We ran DFT (r2SCAN) on the (0001) surface of rhombohedral TaCo₃ (No. 166) (top layer Ta, then 3 Co) and found that its work function Φ is 4.97 eV.
We ran DFT (r2SCAN) on the (001) surface of tetragonal NiRuGa₂ (No. 123) (top layer half a layer of Ga, then NiRu) and found that its work function Φ is 4.41 eV.
When the (20-1) surface of Sr2MgReO6 (C2/m) (ending in Mg over SrO2) is calculated with DFT (r2SCAN), the work function Φ is 2.66 eV.
We ran DFT (r2SCAN) on the (100) surface of monoclinic Mg₈Pd₂Zn (No. 12) (top layer half a layer of Mg, then Zn) and found that its work function Φ is 3.80 eV.
We ran DFT (r2SCAN) on the (101) surface of tetragonal PuRh₂Si₂ (No. 139) (top layer Rh, then Si) and found that its work function Φ is 4.82 eV.
When the (210) surface of orthorhombic BiSbTe (No. 62) (top layer Te, then Bi, Sb and Te) is calculated with r2SCAN+rVV10, the work function Φ is 3.82 eV.
When the (0001) surface of delta-MoN (No. 186) (top layer half a layer of N, then N) is calculated with DFT (r2SCAN), the work function Φ is 5.86 eV. When MoN (phase not stated) is measured, the work function is 5.33 eV (capacitor top electrode material).
We ran DFT (r2SCAN) on the (001) surface of BaPdSn (P21/c) (ending in BaSn over Pd) and found that its work function Φ is 3.15 eV.
We ran r2SCAN+rVV10 on the (001) surface of orthorhombic La₅P₄Se (No. 71) (top layer half a layer of LaSe, then P) and found that its work function Φ is 2.66 eV.
When the (310) surface of IrAs3 (Im-3) (ending in half a plane of Ir over As) is calculated with DFT (r2SCAN), the work function Φ is 4.67 eV.
When the (101) surface of Ba2RhO4 (I4/mmm) (ending in O over Ba) is calculated with DFT (r2SCAN), the work function Φ is 3.74 eV.
When the (001) surface of CaV3Sb4 (Fmmm) (ending in Ca over 2 Sb) is calculated with DFT (r2SCAN), the work function Φ is 3.22 eV.
We ran DFT (r2SCAN) on the (001) surface of monoclinic Hf₄CuSi₄ (No. 12) (top layer HfSi, then HfSi and Cu) and found that its work function Φ is 3.72 eV.
We ran DFT (r2SCAN) on the (101) surface of tetragonal Ti₃Pt₄Bi₂Sb₂ (No. 121) (top layer Bi, then Pt) and found that its work function Φ is 4.28 eV.
When the (001) surface of orthorhombic MnB₄ (No. 71) (top layer 2 B, then Mn) is calculated with DFT (r2SCAN), the work function Φ is 5.82 eV.
When the (001) surface of orthorhombic La₃Cu₂Al₃ (No. 63) (top layer LaAl, then La) is calculated with DFT (r2SCAN), the work function Φ is 2.87 eV.